Calculated properties

hexagonal Al2 B6 Sc1 [P6/mmm] | optB88-vdW | N(E) within ~0.4 eV of EF 0.162 states/eV per atom
Sc2Rh4ZnSn [R-3m] | DFT (PBEsol) | lowest zone-center optical phonon frequency (negative if imaginary) 114.0 cm^-1
cubic Ca1 Si1 Sr1 [F-43m], neutral silicon vacancy, periodic cell with 24 atoms | DFT (r2SCAN) (remark: doubtful) | net spin magnetic moment per cell 0.500 μB | maximum local spin moment 0.014 μB
monoclinic Ge4 La3 Pt2 [C2/m] | PET-OMat-S (machine-learned potential) | formation energy from the elements -1.0 eV per atom
tetragonal Cu1 Nb2 [P4/nmm], (001) surface, 9.0 Å thick film | hybrid DFT (HSE06) | theoretical Eg 0.0 eV
cubic Ba2 O6 Sc1 Sn1 [Fm-3m] | r2SCAN+SOC | N(E) within ~0.4 eV of EF 0.715 states/eV per atom
cubic Al1 Nb6 W1 [Pm-3], gallium at the aluminum position, 1/4 substitution | OFR2 | substitution energy E_sub -0.1 eV
cubic Co1 In1 Zn1 Zr1 [F-43m], neutral zinc-on-zirconium antisite defect, periodic cell with 32 atoms | DFT (PBEsol) | N(E) within ~0.4 eV of EF 0.607 states/eV per atom | degree of spin polarisation around EF -5.63 % | net spin magnetic moment per cell 0.871 μB | maximum local spin moment 0.341 μB
tetragonal Rh5 W4 Zn1 [P4/mmm] | PET-MAD-S 1.6 (machine-learned potential) | mean atomic volume 14 Å3/atom
YbNi2AsP [Fmm2] | MACE-MPA-0 (machine-learned potential) | Hill-averaged shear modulus GH 52.53 GPa | Hill-averaged Young's modulus 135.6 GPa | E_mix (ref. YbNi2P2 and YbNi2As2, both I4/mmm) 2.915 meV/atom | νH 0.291 | aggregate compressional wave velocity VP 4.524 km s⁻¹ | polycrystalline shear wave velocity 2.458 km s⁻¹
monoclinic Hf3 Se6 Te2 V1 [Pm] | HSE06+D3(BJ) | theoretical Eg 0.0 eV
Ni3InAl2, (110) film, about 8 Å thick (on the ordered crystal's own axes), with Ga for the outermost Al | DFT (r2SCAN) | work function φ 4.7 eV